## Sc3BAl2N6 (Amm2)
DFT (PBEsol) results
harmonic mean of the directional hole effective masses: 0.391 m₀

## hexagonal molybdenum(IV) telluride, +3.6% uniaxial strain along [1-100], other dimensions held
r²SCAN+rVV10 results
harmonic mean of the directional hole effective masses: 1.198 m₀
strain energy Es: 12.37 meV atom⁻¹
σ (uniaxial, tension positive): 4.130 GPa

## ZnBi2Te4, isolated sheet, +1.2% biaxial strain in its plane
GLLB-SC results
harmonic mean of the directional hole effective masses: 0.475 m₀

## Ruddlesden–Popper KLaTiO4
DFT (PBEsol) results
remark: doubtful
harmonic mean of the directional hole effective masses: 4.193 m₀

## Mg2GeSiO6 (R3), R3 order with 12% unlike pairs
DFT (PBE) results
harmonic mean of the directional hole effective masses: 2.337 m₀
ΔE relative to the R3 ordered structure (25% unlike pairs): 113.9 meV atom⁻¹

## Ge2N2O (Cmc21), -1% biaxial strain in the (010) plane
AM05 results
harmonic mean of the directional hole effective masses: 1.516 m₀

## Sr2TiSnO6 (Fm-3m)
DFT (PBE) results
remark: doubtful
harmonic mean of the directional hole effective masses: 1.125 m₀

## PbCdS2O6 (Pm)
revPBE results
harmonic mean of the directional hole effective masses: 1.614 m₀

## ordered GeSe0.5Te0.5, isolated sheet
rev-vdW-DF2 results
harmonic mean of the directional hole effective masses: 0.127 m₀

## tetragonal CaTiO3 (I4/mcm), -2% uniaxial strain along [110]
DFT (PBE) results
harmonic mean of the directional hole effective masses: 0.676 m₀
strain energy Es: 4.194 meV atom⁻¹
σ (uniaxial, tension positive): -5.717 GPa

## OsSb2 (Pnnm), +1% uniaxial strain along [100]
r2SCAN meta-GGA results
harmonic mean of the directional hole effective masses: 0.437 m₀
strain energy Es: 1.471 meV atom⁻¹
σ (uniaxial, tension positive): 2.186 GPa

## YTaBr2Cl6 (P1)
DFT (PBE) results
remark: doubtful
harmonic mean of the directional hole effective masses: 2.381 m₀

## Hf2TiVO8 (Cm), -1.5% uniaxial strain along [001]
r2SCAN meta-GGA results
remark: doubtful
harmonic mean of the directional hole effective masses: 6.561 m₀

## PbZn5S3Se3 (P3m1)
DFT (PBEsol) results
harmonic mean of the directional hole effective masses: 0.457 m₀

## ordered GaSe0.75S0.25 (Pm)
PBEsol+D3(BJ) results
harmonic mean of the directional hole effective masses: 0.231 m₀

## La2CdTiO6 (Fm-3m)
DFT (PBEsol) results
remark: doubtful
harmonic mean of the directional hole effective masses: 0.663 m₀

## ordered SnS1.25Se0.75 (R3m)
GLLB-SC results
remark: doubtful
harmonic mean of the directional hole effective masses: 1.379 m₀

## Mo4SSe7 (Pm), -1.2% uniaxial strain along [100]
rev-vdW-DF2 results
harmonic mean of the directional hole effective masses: 0.990 m₀
strain energy Es: 1.553 meV atom⁻¹
σ (uniaxial, tension positive): -2.010 GPa

## Ge2As2Te5 (P-3m1), +1.6% biaxial strain in the (0001) plane, other dimensions held
rev-vdW-DF2 results
remark: doubtful: the gap is so narrow that the bands may be inverted
harmonic mean of the directional hole effective masses: 0.138 m₀

## Y3In3AlGaN8 (Cm), -1.2% uniaxial strain along [001]
DFT-LDA results
remark: doubtful
harmonic mean of the directional hole effective masses: 0.817 m₀

## Au2PbS3 (Cc), +1% uniaxial strain along [010], other dimensions held
PBE+D3 results
harmonic mean of the directional hole effective masses: 0.376 m₀

## cadmium gallium oxide (I-4), at 4 GPa
DFT (PBEsol) results
harmonic mean of the directional hole effective masses: 0.747 m₀

## Bi2ScSbSe2Te4, isolated sheet, +1.5% biaxial strain in its plane
GLLB-SC results
harmonic mean of the directional hole effective masses: 1.096 m₀

## Ca4ZnO5 (I4/mmm)
DFT-LDA results
remark: doubtful
harmonic mean of the directional hole effective masses: 0.970 m₀